Calculated properties

Within r²SCAN, SrIrIn (space group Pnma) is found to have a compression modulus of 79 GPa.
Within EAM (force field), Ta7Mo (space group C2/m) is found to have a compression modulus of 200 GPa.
Within r²SCAN, antifluorite Li2Te (space group Fm-3m) is found to have a compression modulus of 27 GPa.
Sn3NbN (space group Pm-3m) was studied in PBEsol, where its compression modulus equals 108 GPa.
RuIrNi4Si6 (space group Pmm2) was studied in r²SCAN, where its compression modulus equals 208 GPa.
Ta3In2Te6 (space group R32) was studied in PET-MAD-S 1.6 (machine-learned potential), where its compression modulus equals 37 GPa.
NiAs-type NbS was studied in PBEsol, where its compression modulus equals 200 GPa.
Within PBEsol, Na3CaYSe4 (space group P-43m) is found to have a compression modulus of 36 GPa.
Within PBEsol, Ca2BO3F (space group R-3c) is found to have a compression modulus of 56 GPa.
Mg3Au4Al (space group I4/mmm) was studied in PBEsol, where its compression modulus equals 102 GPa.
Within PBEsol, YTiZr6Cu4 (space group I4mm) is found to have a compression modulus of 107 GPa.
Within PET-OMat-S (machine-learned potential), InAl5PSb5 (space group P3m1) is found to have a compression modulus of 49 GPa.